Compound  Space group  Method  Result
NaTl(SeO4)2  No. 12  r2SCAN  avg. Bader charge (Na) 0.91 e; avg. Bader charge (Tl) 1.81 e; avg. Bader charge (Se) 2.97 e; avg. Bader charge (O) -1.08 e
Ca3Rh8B6  No. 69  r2SCAN  avg. Bader charge (Ca) 1.41 e; avg. Bader charge (Rh) -0.47 e; avg. Bader charge (B) -0.08 e
Ag3TaO4  No. 15  r2SCAN  avg. Bader charge (Ag) 0.63 e; avg. Bader charge (Ta) 2.77 e; avg. Bader charge (O) -1.16 e
Sc5ZrIr6  No. 71  r2SCAN  avg. Bader charge (Sc) 1.64 e; avg. Bader charge (Zr) 1.78 e; avg. Bader charge (Ir) -1.66 e